Computed values

Mg3ZnAl3 in P63/m, Ga substituting for Al, 1 in 12 / DFT (r2SCAN) / cell parameter a 7.965 Å / lattice parameter c 4.686 Å / mean distance between the dopant and its 12 nearest neighbours 2.933 Å / volume change per atom 0.074 %
tetragonal AlB2As3 in I-4m2, Ge_Al, 1 of 9 replaced / DFT (r2SCAN) / cell parameter a 3.556 Å / lattice parameter c 15.70 Å / mean distance between the dopant and its 4 nearest neighbours 2.423 Å / volume change per atom -0.008 %
enargite-type Cu3SbS4, Hf_Sb, 1 of 4 replaced / HSE12s / N(E) within ~0.4 eV of EF 0.322 states/eV per atom
rhombohedral diiron trioxide in R-3c, Ge_O, 1 of 24 replaced / DFT (PBEsol) / mean distance between the dopant and its 4 nearest neighbours 2.190 Å / volume change per atom 8.766 %
triclinic Fe4Co6Ni5Pd in P1 / DFT (PBEsol) / N(E) within ~0.4 eV of EF 1.166 states/eV per atom / spin polarisation near the Fermi level -48.90 % / maximum site-projected spin moment 2.505 μ_B
trigonal Ta2WMoSe8 in P3m1, Nb_Ta (site 2 of 2), 1 of 6 replaced / r2SCAN+D3(BJ) / N(E) within ~0.4 eV of EF 0.362 states/eV per atom
KRhTe2 in P-3m1, Ir substituting for Rh, 1 in 9 / hybrid DFT (HSE06) / calculated widest DOS gap near the Fermi level EF 1.010 eV / calculated energy of the lowest unoccupied state relative to the highest occupied state 1.010 eV
EuAgSeF, (101)-oriented film, around 11 angstroms thick, outermost selenium swapped out for sulfur / hybrid DFT (HSE06) / maximum site-projected spin moment 6.872 μ_B
cubic CaPd7 in Fm-3m, V_Pd^0 (next to 12 Pd), 32-atom supercell / PBEsol+DMFT / largest paramagnetic-state d-shell local moment at long times 0.091 μ_B / largest equal-time local magnetic moment of any d shell 0.690 μ_B
Sc2Ge in P4/nmm, (100) surface, 10.1 Å film / r2SCAN+rVV10 / work function φ 3.34 eV
Y2ScRh3 in Cmmm, (010) surface, 14.1 Å film / DFT (r2SCAN) / E_surf 1.28 J m⁻²
AgAuCd4Ga2O8 in C2 / TPSS (remark: doubtful: it includes the strain energy of another functional's geometry) / ΔH_mix relative to AgCd2GaO4 (Aem2) and AuCd2GaO4 (Aem2) -0.243 meV per atom
SnGe3Si2N8 in C2/m, neutral Si-on-Ge antisite (6-fold site), 28-atom cell, from the pure elements / hybrid DFT (HSE06) (remark: doubtful: it includes the strain energy of another functional's geometry) / defect formation enthalpy ΔHf -2.37 eV
tetragonal iron diindium tetraselenide in I-4, Cu_Fe, 1 of 5 replaced / DFT (PBEsol) / N(E) within ~0.4 eV of EF 0.377 states/eV per atom / spin polarisation near the Fermi level -71.80 % / total spin moment per cell 17 μ_B / maximum site-projected spin moment 3.252 μ_B
orthorhombic YSnSe2O in Cmme / rVV10 / cell parameter a 5.528 Å / cell length b 5.568 Å / lattice parameter c 15.16 Å
tetragonal PtPdSn4 in P4/mmm, V_Sn^0, vs. pure elements, 24 atoms/cell / DFT (PBEsol) / defect formation enthalpy ΔHf 1.12 eV
Co2NiSi3, (11-20)-oriented film, thickness ≈ 8 Å, indexed as {110} in the underlying cubic cell, Pd substituted for the outermost Co / hybrid DFT (HSE06) / work function φ 4.87 eV
triclinic NbSn2PtTe2Se6 in P-1 / r2SCAN+D3(BJ) / mean bond length at the Se site for 3-fold coordination 2.658 Å
trigonal rubidium hexafluorozirconate in P-3m1, Cl_F, 1 of 18 replaced / SevenNet-0 (machine-learned potential) / substitution energy E_sub 2.12 eV
Heusler MnRu2Ga in Fm-3m / DFT (r2SCAN) (remark: not the ground state) / N(E) within ~0.2 eV of EF 0.425 states/eV per atom / average Fermi velocity 3.706 10⁵ m/s / spin polarisation near the Fermi level 69.82 % / maximum site-projected spin moment 3.053 μ_B
orthorhombic LaScNi10 in Pmmm, V_Ni^0 (site 5 of 5), vs. pure elements, 24 atoms/cell / PET-OMat-S (machine-learned potential) / defect formation enthalpy ΔHf 1.61 eV
L12 TiIr3, Ag_Ti, 1 of 8 replaced / DFT (PBEsol) / N(E) within ~0.4 eV of EF 0.819 states/eV per atom
tetragonal SrCo2Ga2(100) in I4/mmm, t_film = 8.3 Å / HISS (remark: doubtful: the run may have ended in a false, metastable or unconverged electronic or spin state) / N(E) within ~0.2 eV of EF 0.234 states/eV per atom / spin polarisation near the Fermi level 47.82 %
TaCo2Al in Fm-3m, Pb substituting for Al, 1 in 8 / AM05 / N(E) within ~0.4 eV of EF 0.688 states/eV per atom / spin polarisation near the Fermi level -15.32 % / total spin moment per cell 14.15 μ_B / maximum site-projected spin moment 0.884 μ_B
beta-strontium carbodiimide(10-10) in R-3m, t_film = 4.6 Å / hybrid DFT (HSE06) / mean NN distance 1.528 Å / z_max − z_min of the slab's atomic positions 3.403 Å / separation of the closest pair of atoms 1.201 Å
tetragonal Mg5PdAg4 in P4/mmm / DFT (r2SCAN) / enthalpy of formation -0.31 eV/atom
Y2Au2Pb in P42/mnm, (100) surface, 11.9 Å film / DFT (r2SCAN) / mean NN distance 2.956 Å / z_max − z_min of the slab's atomic positions 10.33 Å / separation of the closest pair of atoms 2.850 Å
monoclinic K2CaBr4(100) in C2/m, t_film = 12.2 Å / DFT (PBEsol) / electron affinity (EA) 1.82 eV
2H-metallic silver / DFT (r2SCAN) / N(E) within ~0.2 eV of EF 0.273 states/eV per atom / average Fermi velocity 13.98 10⁵ m/s
hexagonal Ti4AuSbN2 in P-6m2, V_Sb^0, 32-atom supercell / r2SCAN+SOC / N(E) within ~0.4 eV of EF 0.622 states/eV per atom
rhombohedral AgCu3Ni2Sn2(11-20) in R-3m, t_film = 10.7 Å / DFT (LDA) / N(E) within ~0.2 eV of EF 0.440 states/eV per atom
cubic MoCr4Pt in F-43m, H_i^0, vs. pure elements, 24 atoms/cell / MS1 (remark: doubtful: it includes the strain energy of another functional's geometry) / defect formation enthalpy ΔHf 0.41 eV